[rev-vdW-DF2] HfTaV2S8 (P2/m), sheet, 2 layers: computed band gap = 0.0 eV
[TM] SbTe (P-3m1), Sn substituting for Sb (site 1 of 3), 1 in 24 (remark: doubtful: it includes the strain energy of another functional's geometry): substitution energy = -0.5 eV
[WC] Rb3AuI2 (I4/mmm), (100) surface, 5.1 Å film: electron affinity = 1.4 eV
[ωB97X] KMgSbBr4Cl2 (C2): volume = 33 Å³/atom
[DFT-PBEsol] TiRhCoIn (I-4m2), point defect Ni_{Co}, sublattice concentration 1/8: substitution energy = -0.1 eV
[DFT-PBEsol] Hf3Zr9Mo3C13F2 (P1), two solute atoms far from each other: density of states within about 0.4 eV of the Fermi level = 0.264 states/eV per atom
[DFT-PBEsol] Fr2NiHF3 (Fmm2): formation energy = -1.7 eV/atom
[HISS] GdAuSn (P63mc): net magnetic moment = 2.3 μB/atom
[DFT (LDA)] HfTi2Al4 (I4/mmm): density of states within about 0.2 eV of the Fermi level = 0.752 states/eV per atom
[PET-OMAD-S (machine-learned potential)] KBiSTe (R3m): bulk modulus = 30 GPa
[hybrid DFT (HSE06)] YAu, film with its surfaces parallel to the (100) planes, thickness ≈ 11 Å, Co substituted for the outermost Au (remark: doubtful): work function = 3.0 eV
[DFT-PBEsol] (100) Zr3W3N4 surface (C2), 7.8 Å slab: computed band gap = 0.0 eV
[PET-OMat-S (machine-learned potential)] La2Pt3AgSi4 (P-4m2): elastic constant C44 = 67.22 GPa, Poisson's ratio (Hill average) = 0.319
[DFT (r2SCAN)] LiLuTe2 (P-3m1): volume = 28 Å³/atom
[SCAN+rVV10] CsSrBi (P4/nmm): mean electron effective mass = 0.18 m_e
[MS2] SnTe2 (P-3m1), neutral point defect Te_{Sn}, 27-atom cell, Te-rich growth conditions (remark: doubtful: it includes the strain energy of another functional's geometry): formation energy = 0.0 eV